DFT results

We ran N12 on B1 C1 V2 (space group Amm2) and found that its density of states within about 0.2 eV of the Fermi energy is 0.528 states/eV per atom and its mean Fermi speed is 3.748 10⁵ m/s. When Li1 Lu1 O1 S1 (space group P4/nmm) (in the LiLaOS lattice) is calculated with HSEsol, the theoretical energy band gap is 3.5 eV. When Cu1 Te2 Y1 (space group R3m) is calculated with rev-vdW-DF2 (remark: without LO-TO splitting), the top zone-centre optical mode is 220 cm-1. We ran r2SCAN meta-GGA on BaRu2C2 (space group I4/mmm) (on the lattice of BaFe2C2) and found that its density of states within about 0.2 eV of the Fermi energy is 0.670 states/eV per atom.